DFT results

PBE run on Mg2O3Zn in P-3m1, no. 164 finished: frequency of the lowest Γ-point optical mode (negative values denote imaginary frequencies) = 130.5 cm⁻¹, average high-frequency dielectric constant = 3.741, long-wavelength refractive index n∞ averaged over polarisation directions = 1.934, birefringence n∥ − n⊥ relative to the optic axis = -0.018